Simulation summary

Nb₂RuB₂ [Immm] by DFT (r2SCAN) → nearest neighbours (B–B) 1.79 Å, nearest neighbours (Ru–B) 2.23 Å, nearest neighbours (Nb–B) 2.42 Å
Ba3Ag2Ga4 [C2/m] by DFT (r2SCAN) → nearest neighbours (Ag–Ga) 2.60 Å, nearest neighbours (Ba–Ga) 3.44 Å